Computed values

Q: What does GGA-PBE give for a neutral Se vacancy (next to 1 Cu and 3 Ir) in FeCuIr4Se8 in F-43m (28-atom cell) (remark: not the ground state)?
A: The density of states within about 0.4 eV of the Fermi level is 0.509 states/eV per atom, the spin polarisation near the Fermi level is -19.37 %, the net spin moment of the cell is 6.798 μB and the largest spin moment on one atom is 2.921 μB.

Task: estimate the LDA result for Ti2CN in Cmmm.
Answer: density of states within about 0.4 eV of the Fermi level 0.309 states/eV per atom

Q: What does r²SCAN give for ZrTiSi2 in P2_1/m (at a (100) biaxial strain of +1%, indices referred to the ordered structure's axes)?
A: The density of states within about 0.4 eV of the Fermi level is 0.360 states/eV per atom.

Q: What does GGA-PBEsol give for Pt substituting for Os in A15 Mo3Os in Pm-3n (1 in 8)?
A: The density of states within about 0.4 eV of the Fermi level is 0.969 states/eV per atom.

Task: estimate the GGA-PBE result for the point defect V_Hf^{0} in HfSTe in P3m1 (27-atom host supercell).
Answer: density of states within about 0.4 eV of the Fermi level 0.271 states/eV per atom

Task: estimate the r²SCAN result for η2-AlCu in C2/m.
Answer: density of states within about 0.4 eV of the Fermi level 0.207 states/eV per atom

Q: What does GGA-PBEsol give for the point defect Ge_Al (next to 8 Al and 4 Ga) in GaAl3 in Cmmm (1 of 24 replaced)?
A: The density of states within about 0.4 eV of the Fermi level is 0.396 states/eV per atom.

Q: What does optB88-vdW give for the point defect As_C (next to 1 Si and 3 Ta) in TaSiC2 in P3m1 (1 of 16 replaced)?
A: The density of states within about 0.4 eV of the Fermi level is 0.279 states/eV per atom.

Q: What does rev-vdW-DF2 give for HfNbTi2O8 in P422 (remark: doubtful: a missing or small moment may come from starting with too little spin, or none)?
A: The density of states within about 0.4 eV of the Fermi level is 0.376 states/eV per atom, the spin polarisation near the Fermi level is 26.06 % and the largest spin moment on one atom is 0.176 μB.

Q: What does GGA-PBEsol give for Sc3SnC in Pm-3m?
A: The density of states within about 0.4 eV of the Fermi level is 0.440 states/eV per atom.

Q: What does GGA-PBE give for Ga5N2P2As in R3m?
A: The density of states within about 0.4 eV of the Fermi level is 0.070 states/eV per atom.

Task: estimate the LDA result for MgLaGa in P31m.
Answer: density of states within about 0.4 eV of the Fermi level 0.541 states/eV per atom